DFT results

Ru(OH)F4 adsorbed on Ru(0001) was studied in RPBE//rev-vdW-DF2 (remark: the same calculation in rev-vdW-DF2 missed its lab check), where its ΔE_f [Ru(s), HF(g), H₂O(g), H₂(g) reference] equals 1.18 eV.
SiHCl2 adsorbed on Mo(111) was studied in r2SCAN+rVV10//rev-vdW-DF2 (remark: the same calculation in rev-vdW-DF2 missed its lab check; some starts fell apart, so it may be short-lived), where its formation energy referenced to gas-phase HCl, SiH₄ and H₂ equals -4.21 eV.
one F atom replacing one O atom in a-InGaZnO₄ at a reduced density of 5.53 g/cm³ (O site with d(O–Ga) = 1.91 Å and d(O–Zn) = 2.01, 2.03, 2.19 Å in the defect-free cell, ε_F at CBM, μ = ½E(F₂) and ½E(O₂)) was studied in HSE06 (remark: a learned potential made the glass; not checked against measurements; one site in one model), where its E_f (q = +1) equals -1.07 eV and its E_f (q = -1) equals -0.12 eV.
CH₃CCHC(CH₃)O adsorbed on Al₃Sc(111) exposing both Al and Sc atoms was studied in rev-vdW-DF2 (remark: this method missed its lab check), where its formation energy referenced to gas-phase CH₄, H₂O and H₂ equals 3.40 eV.
NiO(tmeda) adsorbed on Ni(111) (tmeda: tetramethylethylenediamine) was studied in r2SCAN+rVV10//rev-vdW-DF2 (remark: the same calculation in rev-vdW-DF2 missed its lab check), where its ΔE_f (vs. Ni(s), CH₄(g), NH₃(g), H₂O(g), H₂(g)) equals 4.67 eV.
Within HISS, interstitial O near the interface of amorphous SiO2 on amorphous InGaZnO4 (2.9 Å into the amorphous InGaZnO4 from interface 2, bonded to 2 O + 1 Zn at charge +2, bonded to 1 In + 1 Si + 2 Zn at charge -2, Fermi level at the VBM of amorphous InGaZnO4, against O2 molecules) (remark: one site in one model; not checked against measurements) is found to have an E_f (q = +2) of -1.94 eV and an E_f (q = 0) of 0.77 eV.
Cl_O in amorphous In-Ga-Zn-O (In:Ga:Zn = 2:2:1) (at an O site originally bonded to In at 2.12 Å, Zn at 2.13 Å, In at 2.19 Å, In at 2.25 Å, Fermi level at the conduction band minimum, against ½Cl2 and ½O2) was studied in r²SCAN (remark: a learned potential made the glass; not checked against measurements; one site in one model; includes a lasting rearrangement of the glass), where its E_f (q = -1) equals 3.60 eV.
Within r2SCAN+rVV10//rev-vdW-DF2, CHCNCH adsorbed on Al/Co-terminated CoAl(110) (remark: the same calculation in rev-vdW-DF2 missed its lab check; the slab's lower magnetic state isn't used) is found to have a formation energy referenced to gas-phase CH₄, NH₃ and H₂ of 4.37 eV.
Within HISS, chlorine interstitial (Cl_i) in a-In-Ga-Zn-O with In:Ga:Zn = 3:2:1 (at a site hosting a chloride anion at q = -1, Cl coordinated to two In (2.66 Å, 2.75 Å), E_F = E_C, ½Cl₂ reference) (remark: a learned potential made the glass; not checked against measurements; one site in one model; includes a lasting rearrangement of the glass) is found to have an E_f (q = -1) of -0.32 eV.
Within r2SCAN+rVV10//rev-vdW-DF2, Ti(N(CH3)2)2Cp(NH) adsorbed on N/Ti-terminated TiN(100) (remark: the same calculation in rev-vdW-DF2 missed its lab check; some starts fell apart, so it may be short-lived) is found to have a ΔE_f [Ti(s), CH₄(g), NH₃(g), H₂(g) reference] of 6.00 eV.
Within optB88-vdW//rev-vdW-DF2, SiI₂OH* on mixed Ru/Si-terminated RuSi(110) (CsCl structure) (remark: the same calculation in rev-vdW-DF2 missed its lab check) is found to have a ΔE_f [H₂O(g)/SiH₄(g)/HI(g)/H₂(g) reference] of -4.38 eV.
oxygen interstitial close to the amorphous HfO₂/amorphous InGaZnO₄ interface (site in a-InGaZnO₄ at 1.4 Å from interface no. 1, bound to 1 O in the +2 state and to 1 Ga plus 3 Zn in the -2 state, Fermi energy at the a-InGaZnO₄ valence band edge, vs. O₂ molecules) was studied in r²SCAN (remark: one site in one model; not checked against measurements), where its E_f (q = +1) equals 0.50 eV.
interstitial O₂ in amorphous In-Zn-O (In:Zn = 5:1) (at a site next to a void, relaxing in charge state 0 to triplet O₂ with one O not bonded to any metal and the other bonded to In at 2.46 Å, Fermi level at the CBM, relative to O₂ gas) was studied in DD-PBE0 (remark: a learned potential made the glass; not checked against measurements, and a related check on crystals missed; without dispersion; one site in one model), where its E_f (q = 0) equals 0.99 eV, its E_f (q = -1) equals 0.17 eV and its E_f (q = -2) equals -0.08 eV.
MeCp adsorbed on Rh(111) was studied in rev-vdW-DF2 (remark: this method missed its lab check), where its ΔE_form (ref. CH₄(g) and H₂(g)) equals 4.05 eV.
Within HSE06, N_O in amorphous In-Ga-Zn-O (In:Ga:Zn = 1:1:2) (averaged over 3 defect sites whose anion is coordinated to 1 In and 3 Zn, electron chemical potential at the CBM, atomic reservoirs ½N₂ and ½O₂) (remark: a learned potential made the glass; not checked against measurements, and a related check on crystals missed) is found to have an E_f (q = -1) of 3.93 eV.
Cl interstitial in an amorphous In-Ga mixed oxide (In:Ga = 1:5 by moles of metal) (E_F = E_CBM, with respect to ½Cl₂, site geometry at charge -1: chloride ion, d(Cl–Ga) = 2.38 Å, d(Cl–In) = 2.70 Å) was studied in HISS (remark: a learned potential made the glass; not checked against measurements; one site in one model), where its E_f (q = -1) equals -1.36 eV.
CCCC adsorbed on Si-terminated tetragonal MoSi2(112) was studied in r2SCAN+rVV10//rev-vdW-DF2 (remark: the same calculation in rev-vdW-DF2 missed its lab check), where its ΔE_form (ref. CH₄(g) and H₂(g)) equals 7.87 eV.
Within rev-vdW-DF2, CHC(O)CF₂O on the (111) surface of copper (remark: this method missed its lab check) is found to have a ΔE_f [CH₄(g)/H₂O(g)/HF(g)/H₂(g) reference] of 5.93 eV.
O vacancy close to the Si(001)/Si₄O₅N₂ interface (0.6 Å into the Si from interface 2, at a site bonded to 2 Si, Fermi level at the VBM of Si, against O2 molecules) was studied in HISS (remark: one site in one model; a nearby site is lower; a lower state of another sort isn't counted; not checked against measurements), where its E_f (q = 0) equals 4.41 eV.
Al(CH3CH(CH2)CH3) adsorbed on Al-terminated θ-CuAl2(001) was studied in optB88-vdW//rev-vdW-DF2 (remark: the same calculation in rev-vdW-DF2 missed its lab check), where its reaction energy of formation from solid aluminum, gaseous CH₄ and gaseous H₂ equals 2.09 eV.
CH₃CNHCH on the (111) surface of iridium was studied in optB88-vdW//rev-vdW-DF2 (remark: the same calculation in rev-vdW-DF2 missed its lab check), where its formation energy referenced to gas-phase CH₄, NH₃ and H₂ equals 1.99 eV.
SiCl₃ adsorbed on the Si-terminated Mo₅Si₃(110) surface was studied in r2SCAN+rVV10//rev-vdW-DF2 (remark: the same calculation in rev-vdW-DF2 missed its lab check; some starts fell apart, so it may be short-lived), where its formation energy referenced to gas-phase HCl, SiH₄ and H₂ equals -3.62 eV.
Within HSE06, amorphous indium gallium oxide (3:1 In:Ga) with one O replaced by Cl (O site with d(O–Ga) = 1.93 Å and d(O–In) = 2.14, 2.16, 2.27 Å in the defect-free cell, ε_F at CBM, μ = ½E(Cl₂) and ½E(O₂)) (remark: a learned potential made the glass; not checked against measurements; one site in one model) is found to have an E_f (q = +1) of 2.27 eV.
SiH₃SiH₂ on Si-precovered (8.8 nm⁻²), Si-terminated C54-TiSi₂(111) (surface cell area 1.36 nm²) was studied in optB88-vdW//rev-vdW-DF2 (remark: the same calculation in rev-vdW-DF2 missed its lab check on clean surfaces), where its ΔE_form (ref. SiH₄(g) and H₂(g)) equals -0.67 eV and its shift in adsorption energy vs. the clean surface (positive if weaker) equals -0.19 eV.
F_i in amorphous In₂O₃ (fluoride site at q = -1, F–In bond lengths 2.20, 2.23 and 2.25 Å, E_F at the CBM, referenced to ½F₂) was studied in HISS (remark: a learned potential made the glass; not checked against measurements; one site in one model), where its E_f (q = -1) equals -3.86 eV.
Within r2SCAN+rVV10//rev-vdW-DF2, cyclo[C(CHCH2)CHCHCHCH] adsorbed on Co(0001) (remark: the same calculation in rev-vdW-DF2 missed its lab check) is found to have a ΔE_form (ref. CH₄(g) and H₂(g)) of 6.93 eV.
Within DD-PBE0, a self-trapped-hole peroxide center with net charge +2 in amorphous In-Ga mixed oxide ([In]:[Ga] = 1:1) (at most a few Å from an O site at E_VBM, starting coordination 3 × In (r = 2.04, 2.10, 2.11 Å), μ_e at the CBM, vs. the perfect film) (remark: a learned potential made the glass; not checked against measurements, and a related check on crystals missed; one site in one model) is found to have an E_f (q = +2) of 4.03 eV.
F on O's site in amorphous In-Ga-Zn oxide (In:Ga:Zn = 5:1:6) (mean over sites, Fermi level at the conduction band minimum, against ½F2 and ½O2) was studied in HISS (remark: a learned potential made the glass; not checked against measurements; some sites trap no further electrons), where its E_f (q = +1) equals -0.96 eV.
F interstitial in an amorphous In-Zn mixed oxide (In:Zn = 1:1 by moles of metal) (fluoride site at q = -1, bond lengths F–In 2.12 Å, F–Zn 2.27 and 2.38 Å, Fermi level at the CBM, relative to ½F₂) was studied in HSE06 (remark: a learned potential made the glass; not checked against measurements; one site in one model), where its E_f (q = -1) equals -2.92 eV.
Within rev-vdW-DF2, Mo(CH3C(CH2)(CH3)N) adsorbed on Mo/N-terminated β-Mo2N(001) (remark: this method missed its lab check) is found to have a ΔE_f [Mo(s), CH₄(g), NH₃(g), H₂(g) reference] of 3.59 eV.
amorphous gallium zinc oxide (1:5 Ga:Zn) with one O replaced by N (O position with first-shell Ga at 1.80, 1.82 Å and Zn at 1.96 Å in the undefected host, E_F at the CB minimum, (1/2)N₂ and (1/2)O₂ as energy references) was studied in HSE06 (relaxed in HSE06) (remark: a learned potential made the glass; not checked against measurements, and a related check on crystals missed; one site in one model), where its E_f (q = 0) equals 4.61 eV and its E_f (q = -1) equals 3.92 eV.
Within RPBE//rev-vdW-DF2, adsorbed SiICH₂CHCH₂ on the Si-terminated (011) facet of PtSi (axes chosen so that b < a < c) (remark: the same calculation in rev-vdW-DF2 missed its lab check) is found to have a ΔE_f [CH₄(g)/SiH₄(g)/HI(g)/H₂(g) reference] of 1.75 eV.